Relaxed structures from a DFT study of Be on Si's site at the C core of the basal 30° Shockley partial in SiC (P63mc)

They can include metastable forms and reference structures, such as a clean host or a free molecule. Learned potentials proposed many of the starting structures, and made any amorphous part.

The defect in the dipole's cell (BeC448Si447), relaxed in r2SCAN:
896
Lattice="19.1785 -20.1684 -0.681 18.2296 20.1684 0.7312 0 0 12.3107" pbc="T T T"
Si 20.815 -2.198 0.128
C 15.386 -0.328 0.075
C 17.273 -17.956 0.196
Si 20.842 -17.333 0.204
C 20.895 -5.352 0.239
Si 19.103 -4.728 0.224
C 19.049 -2.832 0.151
C 24.43 -2.799 0.183
Si 15.486 -2.218 0.18
Si 26.208 -2.136 0.196
C 15.554 -15.434 0.287
C 20.891 -15.442 0.255
Si 19.117 -14.809 0.263
C 19.142 -12.913 0.292
C 24.502 -12.924 0.32
Si 15.586 -12.288 0.324
Si 20.927 -12.29 0.294
C 15.592 -10.403 0.323
C 20.932 -10.397 0.303
Si 17.369 -9.772 0.3
Si 22.714 -9.761 0.325
C 12.032 -7.893 0.349
C 17.36 -7.878 0.281
C 22.705 -7.859 0.318
Si 15.581 -7.26 0.293
Si 20.918 -7.243 0.282
C 15.559 -5.374 0.263
Si 13.779 -4.755 0.301
Si 24.472 -4.695 0.277
C 13.734 -2.859 0.256
Si 10.193 -2.345 0.299
C 13.806 -12.903 0.363
C 10.257 -10.392 0.424
C 26.288 -10.4 0.388
Si 12.036 -9.776 0.372
Si 10.251 -7.29 0.411
Si 26.284 -7.209 0.394
C 10.245 -5.415 0.411
C 26.28 -5.297 0.359
Si 28.07 -9.765 0.454
C 28.066 -7.853 0.479
Si 8.469 -4.795 0.497
Si 29.895 -4.697 0.545
C 8.463 -2.921 0.542
C 31.674 -5.348 0.599
C 29.941 -2.8 0.605
C 3.223 -2.844 0.672
Si 5.004 -2.221 0.661
Si 31.755 -2.19 0.693
C 5.089 -0.329 0.769
C 31.882 -0.296 0.84
Si 3.339 0.313 0.789
Si 35.425 0.322 0.843
Be 8.404 0.408 0.814
Si 30.144 0.345 0.912
C 3.433 2.203 0.886
C 8.863 2.132 1.045
C 30.203 2.243 1.026
Si 7.078 2.785 0.973
Si 33.742 2.846 0.964
C 7.091 4.692 1.011
Si 5.308 5.339 0.975
Si 7.112 7.863 1.046
Si 28.481 2.971 1.142
Si 10.69 5.299 1.13
Si 32.019 5.374 1.069
C 10.689 7.216 1.129
C 28.491 4.827 1.162
Si 26.71 5.42 1.239
C 26.708 7.297 1.23
Si 12.47 7.855 1.208
Si 28.488 7.903 1.17
C 12.464 9.756 1.218
Si 24.925 10.397 1.225
C 24.928 12.278 1.22
C 24.997 2.253 1.314
C 12.493 4.686 1.258
C 23.181 4.753 1.32
Si 16.075 5.352 1.326
Si 21.403 5.373 1.341
C 16.051 7.247 1.284
C 21.383 7.264 1.308
Si 17.827 7.877 1.304
Si 23.153 7.896 1.283
C 17.818 9.766 1.293
C 23.149 9.775 1.265
Si 14.248 10.392 1.263
Si 19.596 10.4 1.292
C 14.253 12.293 1.284
C 19.604 12.293 1.3
Si 12.472 12.925 1.25
Si 17.828 12.916 1.31
Si 23.158 12.908 1.269
C 17.854 14.806 1.342
C 23.174 14.789 1.302
Si 16.082 15.44 1.342
Si 21.411 15.432 1.341
Si 25.072 0.353 1.435
C 14.332 2.192 1.417
C 19.703 2.216 1.425
Si 12.515 2.792 1.36
Si 17.915 2.839 1.423
Si 23.222 2.865 1.37
C 17.863 4.727 1.356
C 16.135 17.335 1.404
Si 17.926 17.965 1.423
C 23.34 -0.296 1.523
Si 19.803 0.322 1.529
C 18.007 19.86 1.502
C 18.053 -0.321 1.566
Si 14.432 0.303 1.58
C 19.934 -17.958 1.727
Si 18.17 -17.328 1.744
C 16.388 -2.844 1.719
C 21.727 -2.821 1.69
Si 18.146 -2.209 1.677
Si 23.499 -2.18 1.686
C 12.615 -0.347 1.656
C 18.217 -15.438 1.796
Si 16.449 -14.805 1.825
Si 21.794 -14.813 1.804
C 21.819 -12.913 1.832
Si 18.253 -12.289 1.835
C 18.26 -10.4 1.839
Si 20.039 -9.767 1.838
C 14.692 -7.879 1.841
C 20.029 -7.87 1.823
Si 18.247 -7.252 1.813
C 18.223 -5.363 1.774
C 23.58 -5.333 1.818
Si 16.439 -4.738 1.784
Si 21.781 -4.717 1.772
C 27.207 -2.719 1.816
Si 12.809 -2.229 1.78
C 16.472 -12.912 1.854
Si 12.925 -12.276 1.912
Si 23.607 -12.292 1.855
C 12.927 -10.397 1.903
C 23.61 -10.394 1.871
Si 14.702 -9.771 1.864
Si 25.394 -9.757 1.917
C 25.387 -7.845 1.922
Si 12.91 -7.265 1.876
Si 23.597 -7.229 1.861
C 12.888 -5.375 1.855
Si 11.105 -4.754 1.93
Si 27.191 -4.652 1.904
C 11.045 -2.813 1.916
Si 9.363 -9.776 1.971
C 9.36 -7.9 1.955
Si 7.586 -7.279 2.02
Si 28.965 -7.221 2.036
C 7.593 -5.406 2.044
C 28.975 -5.315 2.053
Si 5.836 -4.747 2.108
Si 7.649 -2.212 2.124
Si 29.052 -2.158 2.145
Si 32.582 -4.72 2.162
C 5.871 -2.859 2.172
C 32.634 -2.823 2.231
Si 2.35 -2.207 2.223
Si 34.434 -2.2 2.271
C 7.76 -0.354 2.258
C 2.425 -0.312 2.304
Si 0.672 0.32 2.324
Si 6.016 0.287 2.325
Si 27.635 0.55 2.347
C 34.524 -0.305 2.37
Si 32.765 0.33 2.405
Si 4.347 2.824 2.445
C 29.275 -0.292 2.456
C 6.119 2.182 2.468
C 32.847 2.22 2.498
C 4.394 4.718 2.497
Si 9.761 2.74 2.624
Si 31.094 2.861 2.567
C 9.794 4.662 2.645
C 31.126 4.75 2.614
Si 8.003 5.316 2.572
C 8.007 7.229 2.592
C 27.62 2.369 2.705
Si 29.371 5.418 2.693
C 29.377 7.295 2.701
Si 9.792 7.853 2.659
C 9.787 9.76 2.683
Si 11.569 10.396 2.748
Si 25.851 2.918 2.824
C 25.827 4.791 2.797
Si 13.392 5.332 2.8
Si 24.054 5.397 2.843
C 13.374 7.234 2.762
C 18.72 7.256 2.849
C 24.043 7.281 2.819
Si 15.153 7.868 2.811
Si 20.493 7.885 2.845
Si 25.817 7.902 2.775
C 15.144 9.761 2.808
C 20.485 9.77 2.829
C 25.815 9.776 2.756
Si 16.925 10.396 2.83
Si 22.261 10.402 2.809
C 11.57 12.303 2.774
C 16.932 12.292 2.844
C 22.267 12.29 2.811
Si 15.153 12.917 2.833
Si 20.495 12.915 2.84
C 11.601 2.146 2.897
C 22.354 2.23 2.928
Si 15.235 2.826 2.946
Si 20.575 2.848 2.949
C 15.189 4.715 2.865
C 20.526 4.736 2.891
Si 18.744 5.362 2.888
C 15.179 14.81 2.865
C 20.517 14.802 2.873
Si 18.75 15.437 2.892
C 26.053 -0.246 2.989
Si 22.444 0.336 3.043
C 17.033 2.207 2.97
C 18.797 17.331 2.951
C 15.387 -0.333 3.112
C 20.696 -0.311 3.087
Si 17.14 0.312 3.077
C 19.046 -2.833 3.23
Si 15.482 -2.221 3.242
Si 20.812 -2.198 3.208
C 17.272 -17.955 3.274
Si 20.837 -17.33 3.28
C 20.888 -15.439 3.332
Si 19.115 -14.808 3.341
C 15.559 -5.374 3.336
C 20.894 -5.352 3.318
Si 19.103 -4.728 3.302
C 13.73 -2.862 3.308
C 24.447 -2.786 3.259
Si 26.236 -2.116 3.28
Si 11.764 0.267 3.279
C 15.554 -15.433 3.364
C 13.807 -12.903 3.44
C 19.141 -12.912 3.37
C 24.499 -12.919 3.397
Si 15.586 -12.288 3.4
Si 20.926 -12.288 3.371
C 15.592 -10.403 3.397
C 20.932 -10.396 3.381
Si 12.036 -9.775 3.447
Si 17.369 -9.771 3.377
Si 22.714 -9.762 3.403
C 12.031 -7.892 3.426
C 17.36 -7.878 3.357
C 22.704 -7.86 3.396
Si 15.581 -7.26 3.37
Si 20.917 -7.243 3.361
C 26.282 -5.297 3.435
Si 13.778 -4.755 3.37
Si 24.478 -4.688 3.354
C 10.256 -10.39 3.501
C 26.288 -10.399 3.466
Si 28.071 -9.765 3.532
Si 10.25 -7.286 3.477
Si 26.285 -7.209 3.47
C 10.243 -5.413 3.479
C 28.067 -7.852 3.556
Si 8.47 -4.784 3.578
Si 29.894 -4.698 3.628
C 8.465 -2.912 3.64
Si 10.212 -2.304 3.58
C 31.673 -5.348 3.678
C 3.217 -2.845 3.746
C 29.937 -2.801 3.695
Si 4.995 -2.216 3.729
Si 31.75 -2.186 3.778
C 5.058 -0.324 3.826
Si 8.562 0.268 3.841
C 31.863 -0.292 3.936
Si 3.321 0.316 3.855
Si 35.427 0.322 3.921
Si 30.104 0.353 4.007
C 3.425 2.206 3.962
Si 7.035 2.808 4.039
Si 33.742 2.847 4.041
C 8.809 2.146 4.104
C 30.206 2.241 4.11
C 7.081 4.702 4.087
Si 5.3 5.347 4.051
Si 32.02 5.375 4.146
Si 7.111 7.865 4.124
C 10.2 -0.498 4.153
Si 28.475 2.927 4.229
C 28.487 4.803 4.244
Si 10.698 5.306 4.204
C 10.691 7.22 4.208
Si 28.487 7.906 4.248
C 12.502 4.694 4.332
Si 26.712 5.414 4.317
C 26.71 7.294 4.307
Si 12.472 7.857 4.286
C 12.465 9.757 4.296
C 23.149 9.775 4.342
Si 14.249 10.393 4.341
Si 24.925 10.398 4.303
C 24.927 12.279 4.297
Si 12.472 12.925 4.328
Si 23.157 12.909 4.345
C 24.997 2.262 4.388
Si 12.533 2.802 4.421
Si 23.223 2.866 4.445
C 17.863 4.726 4.434
C 23.181 4.754 4.397
Si 16.074 5.35 4.404
Si 21.403 5.373 4.418
C 16.051 7.247 4.361
C 21.383 7.265 4.386
Si 17.827 7.877 4.382
Si 23.153 7.896 4.36
C 17.817 9.766 4.371
Si 19.596 10.399 4.37
C 14.254 12.293 4.362
C 19.603 12.293 4.379
Si 17.828 12.916 4.388
C 17.854 14.806 4.421
C 23.173 14.791 4.376
Si 16.083 15.44 4.42
Si 21.409 15.432 4.416
Si 25.111 0.37 4.496
C 14.355 2.195 4.489
C 19.701 2.216 4.503
Si 17.913 2.836 4.5
C 16.135 17.335 4.482
Si 17.925 17.965 4.501
C 18.035 -0.319 4.644
C 23.36 -0.288 4.584
Si 14.528 0.301 4.646
Si 19.793 0.321 4.607
C 18.007 19.86 4.583
C 12.839 -0.364 4.723
C 19.935 -17.958 4.807
Si 18.17 -17.328 4.822
Si 21.783 -4.715 4.848
C 16.377 -2.841 4.795
C 21.731 -2.819 4.765
Si 18.139 -2.208 4.754
Si 23.504 -2.173 4.759
C 18.217 -15.438 4.875
Si 16.448 -14.805 4.903
Si 21.791 -14.809 4.882
C 16.471 -12.911 4.932
C 21.818 -12.911 4.91
Si 18.252 -12.289 4.913
Si 23.607 -12.292 4.934
C 18.259 -10.4 4.916
Si 14.707 -9.777 4.941
Si 20.038 -9.767 4.916
C 14.704 -7.893 4.919
C 20.028 -7.87 4.901
Si 18.245 -7.252 4.89
Si 23.597 -7.229 4.937
C 12.925 -5.418 4.931
C 18.22 -5.362 4.852
C 23.581 -5.333 4.892
Si 16.434 -4.737 4.861
C 27.197 -2.729 4.897
Si 12.866 -2.257 4.859
Si 12.925 -12.275 4.988
C 12.929 -10.397 4.98
C 23.61 -10.394 4.95
Si 9.365 -9.772 5.048
Si 25.394 -9.757 4.995
C 9.363 -7.892 5.032
C 25.387 -7.844 4.999
Si 12.929 -7.286 4.953
Si 11.151 -4.836 5.002
Si 27.188 -4.656 4.983
C 11.162 -3.007 4.992
Si 7.586 -7.278 5.096
Si 28.965 -7.223 5.114
C 7.588 -5.405 5.12
C 28.973 -5.319 5.132
Si 5.827 -4.754 5.184
Si 32.584 -4.722 5.24
C 5.842 -2.869 5.249
Si 7.598 -2.242 5.199
Si 29.023 -2.146 5.224
C 32.639 -2.826 5.307
Si 2.354 -2.207 5.302
Si 34.437 -2.2 5.348
C 7.612 -0.353 5.321
C 2.433 -0.311 5.389
C 34.532 -0.305 5.447
Si 0.675 0.32 5.406
Si 5.926 0.305 5.389
C 29.163 -0.261 5.517
Si 32.778 0.332 5.475
C 6.099 2.192 5.542
Si 4.334 2.834 5.522
C 32.851 2.221 5.576
Si 31.098 2.864 5.641
C 4.388 4.724 5.574
Si 8.003 5.314 5.645
Si 9.794 2.744 5.69
C 9.798 4.658 5.711
C 31.128 4.752 5.691
C 8.009 7.227 5.669
Si 9.793 7.854 5.736
C 27.591 2.373 5.778
Si 29.373 5.42 5.762
C 13.374 7.233 5.841
C 29.378 7.296 5.775
C 9.787 9.76 5.761
C 25.816 9.778 5.833
Si 11.569 10.395 5.826
C 10.242 -0.515 5.892
Si 25.837 2.928 5.898
C 15.189 4.715 5.946
C 25.821 4.798 5.876
Si 13.393 5.331 5.88
Si 24.05 5.4 5.921
C 18.72 7.256 5.927
C 24.041 7.284 5.897
Si 15.153 7.868 5.889
Si 20.493 7.885 5.923
Si 25.818 7.903 5.852
C 15.144 9.761 5.886
C 20.485 9.771 5.907
Si 16.925 10.396 5.908
Si 22.262 10.402 5.886
C 11.569 12.303 5.852
C 16.932 12.292 5.922
C 22.268 12.291 5.888
Si 15.153 12.917 5.911
Si 20.496 12.916 5.918
C 15.18 14.809 5.943
C 25.946 -0.284 6.045
C 11.638 2.157 5.95
C 22.358 2.23 6.005
Si 15.236 2.826 6.024
Si 20.576 2.847 6.026
C 20.527 4.736 5.968
Si 18.745 5.361 5.965
C 20.518 14.802 5.951
Si 18.751 15.438 5.97
C 18.799 17.332 6.03
Si 22.454 0.336 6.11
Si 27.59 0.554 6.141
C 17.034 2.208 6.052
C 15.394 -0.329 6.224
C 20.703 -0.31 6.16
Si 11.867 0.268 6.177
Si 17.143 0.313 6.175
C 19.048 -2.832 6.305
C 24.43 -2.798 6.338
Si 15.49 -2.218 6.332
Si 20.814 -2.198 6.283
C 17.273 -17.956 6.353
Si 20.839 -17.331 6.36
C 15.554 -15.434 6.442
C 20.889 -15.441 6.411
Si 19.116 -14.808 6.419
C 19.142 -12.912 6.447
Si 20.927 -12.289 6.45
C 17.361 -7.879 6.436
Si 15.582 -7.261 6.448
Si 20.918 -7.243 6.438
C 15.561 -5.375 6.417
C 20.895 -5.352 6.394
Si 19.103 -4.728 6.378
Si 24.472 -4.695 6.432
C 13.742 -2.864 6.407
Si 26.207 -2.136 6.351
C 13.806 -12.904 6.518
C 24.502 -12.925 6.474
Si 15.586 -12.289 6.479
C 15.593 -10.404 6.477
C 20.932 -10.397 6.459
C 26.288 -10.401 6.544
Si 12.037 -9.776 6.526
Si 17.37 -9.772 6.456
Si 22.714 -9.761 6.481
C 12.033 -7.894 6.504
C 22.705 -7.859 6.473
Si 26.284 -7.209 6.549
C 26.28 -5.297 6.515
Si 13.782 -4.758 6.452
Si 10.247 -2.321 6.466
C 10.257 -10.392 6.578
Si 28.07 -9.765 6.61
C 28.066 -7.853 6.635
Si 10.252 -7.289 6.563
C 10.248 -5.418 6.562
Si 8.477 -4.786 6.644
Si 29.896 -4.697 6.701
C 8.487 -2.909 6.685
C 31.674 -5.348 6.755
C 3.221 -2.844 6.828
C 29.941 -2.8 6.761
Si 4.999 -2.22 6.813
Si 31.755 -2.19 6.848
Si 8.667 0.25 6.754
C 5.076 -0.326 6.928
Si 3.33 0.314 6.949
C 31.882 -0.296 6.995
Si 35.426 0.322 7.002
C 3.428 2.204 7.042
Si 30.144 0.345 7.067
Si 7.053 2.789 7.105
Si 33.742 2.846 7.12
Si 5.305 5.339 7.127
C 8.852 2.117 7.155
C 30.203 2.243 7.182
C 7.092 4.687 7.161
Si 32.019 5.374 7.225
Si 7.112 7.862 7.202
Si 28.481 2.971 7.297
C 28.491 4.827 7.317
Si 10.697 5.3 7.283
C 10.69 7.215 7.285
Si 28.488 7.903 7.325
C 12.498 4.688 7.413
Si 26.71 5.42 7.394
C 16.052 7.248 7.439
C 26.708 7.297 7.385
Si 12.472 7.856 7.364
Si 23.153 7.896 7.438
C 12.465 9.756 7.374
C 17.818 9.766 7.448
C 23.149 9.775 7.42
Si 14.248 10.392 7.419
Si 19.596 10.4 7.448
Si 24.926 10.398 7.38
C 14.253 12.293 7.44
C 24.928 12.278 7.374
Si 12.472 12.925 7.406
Si 23.158 12.908 7.424
C 24.997 2.253 7.469
Si 12.527 2.793 7.498
Si 23.222 2.865 7.525
C 17.864 4.727 7.512
C 23.181 4.753 7.476
Si 16.076 5.352 7.481
Si 21.403 5.373 7.496
C 21.383 7.264 7.464
Si 17.827 7.877 7.459
C 19.604 12.293 7.457
Si 17.828 12.916 7.466
C 17.854 14.806 7.499
C 23.174 14.791 7.457
Si 16.083 15.44 7.498
Si 21.411 15.432 7.496
Si 25.071 0.353 7.591
C 14.342 2.192 7.57
C 19.704 2.216 7.58
Si 17.916 2.838 7.578
C 16.135 17.335 7.561
Si 17.926 17.965 7.58
C 18.054 -0.32 7.722
C 23.34 -0.296 7.679
Si 14.459 0.301 7.735
Si 19.803 0.322 7.685
C 18.009 19.86 7.665
C 21.727 -2.821 7.845
Si 18.148 -2.209 7.832
Si 23.499 -2.18 7.842
C 12.678 -0.355 7.812
C 19.938 -17.959 7.886
Si 18.172 -17.329 7.901
C 18.224 -5.364 7.93
Si 16.44 -4.739 7.938
Si 21.78 -4.717 7.927
C 16.391 -2.845 7.874
Si 12.833 -2.238 7.936
C 18.219 -15.439 7.953
Si 16.449 -14.806 7.981
Si 21.797 -14.816 7.959
C 16.472 -12.913 8.01
C 21.821 -12.916 7.987
Si 18.254 -12.29 7.991
Si 23.608 -12.294 8.011
C 18.26 -10.401 7.994
C 23.61 -10.395 8.027
Si 14.703 -9.773 8.019
Si 20.039 -9.768 7.994
C 14.696 -7.882 7.996
C 20.03 -7.871 7.979
Si 12.915 -7.271 8.03
Si 18.247 -7.252 7.968
Si 23.597 -7.229 8.017
C 12.898 -5.385 8.009
C 23.58 -5.333 7.973
C 27.206 -2.719 7.971
Si 12.925 -12.276 8.067
C 12.928 -10.398 8.058
Si 9.364 -9.777 8.126
Si 25.394 -9.758 8.072
C 9.362 -7.901 8.11
C 25.387 -7.846 8.077
Si 11.118 -4.772 8.078
Si 27.191 -4.653 8.06
C 11.078 -2.852 8.065
Si 7.588 -7.28 8.172
Si 28.965 -7.222 8.192
C 7.597 -5.406 8.194
C 28.975 -5.316 8.208
Si 5.839 -4.752 8.26
Si 32.582 -4.721 8.318
C 5.878 -2.859 8.322
Si 7.664 -2.26 8.267
Si 29.052 -2.158 8.301
C 32.634 -2.823 8.386
Si 2.356 -2.207 8.381
Si 34.434 -2.2 8.427
C 7.836 -0.369 8.359
Si 6.042 0.288 8.448
C 2.44 -0.313 8.473
C 34.524 -0.305 8.527
Si 0.68 0.319 8.487
Si 27.635 0.55 8.503
C 29.274 -0.292 8.612
Si 32.765 0.33 8.561
C 6.133 2.175 8.615
Si 4.352 2.819 8.597
C 32.847 2.22 8.654
Si 31.094 2.861 8.723
C 4.399 4.713 8.651
Si 8.002 5.309 8.724
C 8.008 7.222 8.746
Si 9.783 2.728 8.78
C 9.793 4.646 8.788
C 31.126 4.75 8.77
Si 29.371 5.418 8.849
Si 9.793 7.851 8.814
C 9.787 9.758 8.838
C 27.62 2.369 8.86
C 13.374 7.233 8.918
C 29.377 7.295 8.856
Si 25.817 7.902 8.93
C 25.815 9.776 8.911
Si 11.569 10.395 8.903
C 11.569 12.303 8.93
C 11.615 2.14 9.038
Si 25.851 2.918 8.979
C 15.189 4.715 9.021
C 20.526 4.736 9.047
C 25.827 4.791 8.952
Si 13.393 5.332 8.955
Si 18.744 5.362 9.043
Si 24.054 5.397 8.998
C 18.72 7.256 9.005
C 24.043 7.281 8.975
Si 15.153 7.868 8.967
Si 20.493 7.885 9.001
C 15.144 9.761 8.963
C 20.485 9.77 8.985
Si 16.925 10.396 8.985
Si 22.262 10.402 8.964
C 16.932 12.292 9
C 22.268 12.29 8.966
Si 15.153 12.917 8.988
Si 20.496 12.916 8.996
C 15.179 14.809 9.021
C 20.519 14.802 9.029
Si 18.752 15.437 9.048
C 26.053 -0.246 9.144
C 17.035 2.207 9.127
C 22.354 2.23 9.083
Si 15.237 2.827 9.1
Si 20.575 2.848 9.105
C 18.801 17.332 9.109
C 20.696 -0.31 9.244
Si 17.147 0.312 9.238
Si 22.443 0.336 9.199
C 15.397 -0.333 9.276
C 17.274 -17.956 9.43
Si 20.847 -17.336 9.437
C 19.047 -2.832 9.387
C 24.446 -2.786 9.414
Si 15.491 -2.222 9.4
Si 20.812 -2.198 9.364
Si 26.235 -2.116 9.435
Si 11.821 0.265 9.382
C 15.555 -15.434 9.519
C 20.894 -15.444 9.488
Si 19.118 -14.811 9.496
C 19.143 -12.914 9.525
Si 20.928 -12.291 9.527
C 20.932 -10.398 9.537
Si 17.37 -9.772 9.533
C 17.362 -7.879 9.512
Si 15.583 -7.262 9.525
Si 20.917 -7.244 9.516
C 15.562 -5.376 9.493
C 20.894 -5.352 9.473
Si 13.783 -4.761 9.526
Si 19.103 -4.728 9.458
Si 24.478 -4.688 9.509
C 13.742 -2.867 9.468
C 13.807 -12.904 9.595
C 24.502 -12.925 9.552
Si 15.587 -12.289 9.555
C 15.593 -10.404 9.553
C 26.288 -10.402 9.621
Si 12.037 -9.777 9.603
Si 22.714 -9.763 9.559
C 12.034 -7.895 9.582
C 22.704 -7.861 9.551
Si 10.253 -7.292 9.633
Si 26.285 -7.209 9.626
C 10.25 -5.419 9.635
C 26.282 -5.297 9.59
C 10.257 -10.391 9.657
Si 28.071 -9.766 9.687
C 28.066 -7.853 9.712
Si 8.473 -4.802 9.733
Si 10.228 -2.362 9.68
C 31.673 -5.349 9.833
Si 29.894 -4.698 9.783
C 8.476 -2.932 9.791
C 3.23 -2.842 9.902
C 29.937 -2.802 9.851
Si 5.015 -2.223 9.886
Si 31.75 -2.186 9.933
C 5.138 -0.33 9.988
Si 3.36 0.312 10.019
Si 8.613 0.252 10.002
C 31.862 -0.292 10.091
Si 35.428 0.322 10.077
C 3.443 2.2 10.119
C 10.266 -0.545 10.191
Si 30.103 0.353 10.162
Si 7.05 2.793 10.194
Si 33.743 2.846 10.197
C 7.09 4.689 10.242
Si 5.306 5.339 10.207
C 8.83 2.123 10.25
C 30.206 2.241 10.266
Si 32.02 5.374 10.302
Si 7.112 7.861 10.28
Si 28.475 2.927 10.384
C 28.486 4.803 10.399
Si 10.694 5.296 10.362
C 10.69 7.213 10.361
Si 12.471 7.854 10.441
Si 28.487 7.905 10.403
C 24.997 2.262 10.544
C 12.5 4.69 10.486
Si 26.712 5.414 10.473
C 16.051 7.246 10.517
C 21.383 7.265 10.541
C 26.709 7.294 10.463
Si 17.827 7.877 10.537
Si 23.153 7.896 10.515
C 12.464 9.755 10.451
C 17.817 9.766 10.526
C 23.149 9.775 10.497
Si 14.248 10.391 10.496
Si 19.596 10.399 10.526
Si 24.926 10.398 10.457
C 14.253 12.293 10.517
C 19.604 12.293 10.534
C 24.929 12.279 10.451
Si 12.472 12.925 10.483
Si 17.828 12.916 10.544
Si 23.159 12.908 10.5
C 23.176 14.791 10.53
C 14.352 2.195 10.645
Si 12.531 2.802 10.572
Si 23.223 2.866 10.6
C 17.862 4.726 10.59
C 23.181 4.754 10.553
Si 16.074 5.35 10.56
Si 21.403 5.373 10.573
C 17.854 14.806 10.576
Si 16.083 15.439 10.575
Si 21.414 15.432 10.572
C 16.136 17.335 10.638
C 23.361 -0.288 10.739
Si 25.111 0.37 10.651
C 19.701 2.216 10.659
Si 17.913 2.837 10.657
Si 17.927 17.965 10.657
C 18.009 19.86 10.74
C 18.036 -0.319 10.804
Si 14.536 0.305 10.809
Si 19.794 0.321 10.765
C 21.731 -2.818 10.921
Si 18.14 -2.208 10.912
Si 23.504 -2.173 10.914
C 12.835 -0.363 10.874
C 19.94 -17.96 10.961
Si 18.173 -17.33 10.977
C 18.219 -15.44 11.03
Si 21.797 -14.815 11.037
Si 18.245 -7.252 11.046
C 18.22 -5.363 11.008
C 23.581 -5.333 11.048
Si 16.435 -4.737 11.018
Si 21.783 -4.715 11.004
C 16.379 -2.841 10.955
Si 12.874 -2.264 11.012
Si 16.449 -14.806 11.059
C 16.472 -12.912 11.087
C 21.82 -12.915 11.065
Si 12.925 -12.275 11.144
Si 18.253 -12.29 11.068
Si 23.608 -12.294 11.089
C 12.929 -10.397 11.136
C 18.259 -10.401 11.072
C 23.61 -10.395 11.105
Si 14.708 -9.778 11.097
Si 20.039 -9.768 11.072
Si 25.394 -9.758 11.15
C 14.705 -7.894 11.074
C 20.028 -7.871 11.056
Si 12.93 -7.29 11.109
Si 23.597 -7.229 11.093
C 12.928 -5.42 11.089
Si 27.188 -4.656 11.138
C 11.166 -3.01 11.139
C 27.197 -2.729 11.052
Si 9.365 -9.774 11.204
C 9.365 -7.893 11.189
C 25.388 -7.845 11.154
Si 11.154 -4.85 11.164
Si 7.587 -7.283 11.253
Si 28.965 -7.223 11.269
C 7.59 -5.412 11.277
C 28.973 -5.319 11.287
Si 5.83 -4.758 11.342
Si 32.584 -4.722 11.395
C 5.853 -2.873 11.406
Si 7.619 -2.258 11.355
Si 29.023 -2.147 11.38
C 32.639 -2.826 11.462
Si 2.361 -2.208 11.457
Si 34.436 -2.2 11.503
C 7.741 -0.397 11.49
C 2.449 -0.313 11.539
C 34.53 -0.305 11.601
Si 0.683 0.318 11.558
Si 6.013 0.298 11.588
Si 32.776 0.331 11.63
C 10.324 -0.63 11.72
C 29.163 -0.261 11.672
C 6.13 2.182 11.707
C 32.851 2.221 11.731
Si 4.354 2.824 11.682
C 4.397 4.716 11.731
Si 31.098 2.864 11.796
C 31.128 4.752 11.846
Si 8.005 5.309 11.805
C 8.008 7.224 11.825
C 27.591 2.373 11.933
Si 9.768 2.719 11.883
C 9.796 4.649 11.866
Si 29.373 5.42 11.918
C 29.378 7.296 11.931
Si 9.792 7.851 11.891
C 9.787 9.758 11.916
C 25.821 4.798 12.031
Si 13.389 5.328 12.037
C 13.372 7.23 11.996
Si 15.152 7.867 12.045
Si 25.817 7.903 12.007
C 15.143 9.76 12.041
C 25.816 9.778 11.989
Si 11.569 10.395 11.981
Si 22.262 10.402 12.041
C 11.569 12.302 12.008
C 22.269 12.291 12.043
C 11.623 2.166 12.105
Si 25.837 2.929 12.054
C 15.186 4.715 12.102
C 20.527 4.736 12.124
Si 18.745 5.362 12.121
Si 24.051 5.4 12.076
C 18.72 7.256 12.082
C 24.041 7.284 12.052
Si 20.493 7.885 12.078
C 20.486 9.771 12.062
Si 16.925 10.395 12.063
C 16.932 12.292 12.077
Si 15.153 12.916 12.066
Si 20.496 12.916 12.073
C 15.18 14.808 12.098
C 20.52 14.803 12.106
Si 18.752 15.438 12.125
C 25.947 -0.284 12.2
C 17.03 2.208 12.209
C 22.358 2.23 12.16
Si 15.231 2.827 12.182
Si 20.577 2.848 12.182
C 18.803 17.332 12.184
C 20.704 -0.31 12.316
Si 11.846 0.306 12.323
Si 17.14 0.314 12.335
Si 22.455 0.336 12.266
Si 27.59 0.554 12.297
